Computed values

## Cu₈Sb (110) surface (#139), 11.0 Å thick film
HSE06 results
remark: doubtful: it includes the strain energy of another functional's geometry
surface energy σ: 1.49 J/m2

## AuCuIn (001) surface (#139), 20.4 Å thick film
rMS-RPBEl results
remark: doubtful: it includes the strain energy of another functional's geometry
surface energy σ: 0.64 J/m2

## Nb₅Cr (010) surface (#65), 20.0 Å thick film
HSE06 results
remark: doubtful: it includes the strain energy of another functional's geometry
surface energy σ: 2.20 J/m2

## CeCoSb2 (P4/nmm), (100) surface, 4.3 Å film
r2SCAN results
remark: doubtful: it includes the strain energy of another functional's geometry
surface energy σ: 0.85 J/m2

## Ta₄Ru (110) surface (#87), 5.1 Å thick film
HSE06 results
remark: doubtful: it includes the strain energy of another functional's geometry
surface energy σ: 3.50 J/m2

## ScPt₂Zn (100) surface (#119), 5.7 Å thick film
SevenNet-0 (machine-learned potential) results
surface energy σ: 1.43 J/m2

## SrRuSn3 (I4mm), (100) surface, 9.6 Å film
optB86b-vdW results
remark: doubtful: it includes the strain energy of another functional's geometry
surface energy σ: 0.90 J/m2

## RuFeP₄ (110) surface (#10), 7.3 Å thick film
r2SCAN+rVV10 results
surface energy σ: 1.91 J/m2